Measurements on GeP (C2/m) find a formation enthalpy of -21 kJ/mol (298.15 K). Within r2SCAN meta-GGA, monoclinic GeP (C2/m) is found to have an energy of formation of -0.02 eV/atom. MnU (Fd-3m) was studied in r2SCAN meta-GGA, where its energy of formation equals -0.11 eV/atom. Within r2SCAN meta-GGA, Ir2Ca3O9 (R-3c) is found to have an energy of formation of -1.75 eV/atom. As measured, PbSe (Fm-3m) has a formation enthalpy of -24.6 kcal/mol (clausthalite). rock-salt PbSe (Fm-3m) was studied in r2SCAN+rVV10, where its energy of formation equals -0.67 eV/atom. Within HSE06 hybrid DFT, Al7La24SbO48 (Cm) is found to have an energy of formation of -3.40 eV/atom. Within r2SCAN meta-GGA, ordered ScTe0.25Se0.75 (Pmmm) is found to have an energy of formation of -1.64 eV/atom. GaHo2Si (P21/m) was studied in DFT (PBEsol), where its energy of formation equals -0.80 eV/atom. MnZnCl4 (R-3m) was studied in r2SCAN+U+rVV10, where its energy of formation equals -1.48 eV/atom. Within r2SCAN+U, V3KO7 (Pmmn) is found to have an energy of formation of -2.42 eV/atom. As4SeS2 (R-3m) was studied in r2SCAN+D4, where its energy of formation equals -0.03 eV/atom. Ga2GeS (I-42d) was studied in r2SCAN+rVV10, where its energy of formation equals -0.37 eV/atom. Within r2SCAN+rVV10, BiSiTe3 (P-31m) is found to have an energy of formation of -0.22 eV/atom. Bi3Se2Br (I4/mmm) (spin polarisation off) was studied in r2SCAN+rVV10, where its energy of formation equals -0.04 eV/atom. Sn2Te5 (C2/m) was studied in r2SCAN meta-GGA, where its energy of formation equals -0.10 eV/atom. K3BS3 (P21/c) was studied in r2SCAN+rVV10, where its energy of formation equals -1.24 eV/atom. CaCd2P2 (P-3m1) was studied in HSE06 hybrid DFT, where its energy of formation equals -0.67 eV/atom. Hg3Pd2Tm3 (P-62m) was studied in r2SCAN meta-GGA, where its energy of formation equals -0.77 eV/atom. NbZr2ScC4 (R-3m) was studied in r2SCAN meta-GGA, where its energy of formation equals -0.80 eV/atom. Within r2SCAN meta-GGA, Sn2Cu4Tb3Ge2 (Immm) is found to have an energy of formation of -0.66 eV/atom. Ta16SnNi7O48 (P-1) was studied in r2SCAN+U, where its energy of formation equals -2.77 eV/atom. Within optB86b-vdW, zirconium nitride fluoride (ZrNF) (P21/m) is found to have an energy of formation of -2.70 eV/atom. Cr7AuN16 (Amm2) was studied in r2SCAN meta-GGA, where its energy of formation equals -0.01 eV/atom. TaZrCN (P4/mmm) was studied in r2SCAN meta-GGA, where its energy of formation equals -1.23 eV/atom. NaIn3As2Se2 (P-4m2) was studied in r2SCAN+rVV10, where its energy of formation equals -0.65 eV/atom. Nb3Se2 (I4/mmm) was studied in rev-vdW-DF2, where its energy of formation equals -0.62 eV/atom. In the lab, MgGeO3 (phase not stated) shows a formation enthalpy of -1208.3 kJ/mol (298 K). ilmenite-type magnesium metagermanate (R-3) was studied in HSE06 hybrid DFT, where its energy of formation equals -2.20 eV/atom. Within r2SCAN+U, brannerite-type zinc metavanadate (C2/m) is found to have an energy of formation of -2.20 eV/atom. Within HSEsol, CaCd23Be6Se30 (P1) is found to have an energy of formation of -0.79 eV/atom. Within r2SCAN meta-GGA, Cu5Ca (P6/mmm) (spin polarisation off) is found to have an energy of formation of -0.12 eV/atom. Within r2SCAN meta-GGA, Rb3GeS3 (C2/m) is found to have an energy of formation of -1.21 eV/atom. Within HSE06+D3, Bi2Ba2O5 (P21/c) is found to have an energy of formation of -2.02 eV/atom. Sc6As5Se (C2/m) was studied in r2SCAN+rVV10, where its energy of formation equals -1.69 eV/atom.